[RPBE on rescaled r2SCAN geometries] palladium (Fm-3m, cubic), point defect F_i, at 1 bar F2, assuming no compound formation (remark: not checked against measurements; run without spin, though r2SCAN would give the crystal moments): log10 of the fluorine solubility (atoms per host atom) at 100 °C = -22.7, log10 of the fluorine solubility (atoms per host atom) at 400 °C = -14.3, log10 of the fluorine solubility (atoms per host atom) at 800 °C = -10.4
[r2SCAN+rVV10 on rescaled r2SCAN geometries] molybdenum mononitride (Pnma, orthorhombic), point defect F_i, at 1 bar F2, assuming no compound formation (remark: not checked against measurements; the defect's cell may have distorted, which slightly raises its energy): log10 of the fluorine solubility (atoms per host atom) at 100 °C = -25.9, log10 of the fluorine solubility (atoms per host atom) at 400 °C = -16.6, log10 of the fluorine solubility (atoms per host atom) at 800 °C = -12.3
[RPBE on rescaled r2SCAN geometries] V2N (P-31m), interstitial F, under 1 bar of F2, if no compound forms (remark: not checked against measurements): log10 of the fluorine solubility (atoms per host atom) at 100 °C = -7.1, log10 of the fluorine solubility (atoms per host atom) at 400 °C = -6.2, log10 of the fluorine solubility (atoms per host atom) at 800 °C = -5.7